DFT results

## sapphire (Al2O3), substitutional Hg impurity at the Al site, charge 0, spin 1/2, about C1 symmetry, nucleus: O with 3 Al at 1.82 to 1.94 Å and 1 Hg at 2.08 Å, 3.0 Å from the atom with the most spin
r²SCAN on HSE06 geometries results
remark: the sign means little, as η is near 1
¹⁷O quadrupole coupling constant: -2.68 MHz

## ferroelectric orthorhombic HfO2, Sc–Zr complex (Sc_Hf–Zr_Hf), charge 0, spin 1/2, about C1 symmetry, nucleus: O with 3 Hf at 2.02 to 2.21 Å, 2.59 Å from the atom with the most spin
r²SCAN on HSE06 geometries results
remark: the electron may be partly the host's own
¹⁷O quadrupole coupling constant: 1.95 MHz
atomic spin population (Voronoi partitioning): 0.100 electrons

## monoclinic ZrO2 (space group P21/c), Pt on Zr's site, charge -3, spin 1/2, about C1 symmetry, nucleus: O with 3 Zr at 2.10 to 2.19 Å and 1 Pt at 2.33 Å, 2.33 Å from the atom with the most spin
r²SCAN on HSE06 geometries results
remark: this charge is never the stable one
¹⁷O quadrupole coupling constant: -1.74 MHz
atomic spin population (Voronoi partitioning): 0.149 electrons